Simulation summary

Within r2SCAN+rVV10, PtO$_{7}$N$_{2}$ (space group P2$_{1}$/c, #14) is found to have a calculated E$_{g}$^dir of 1.89 eV.

Within HSE06, BC$_{6}$N (space group R3m, #160) is found to have a calculated E$_{g}$^dir of 6.67 eV.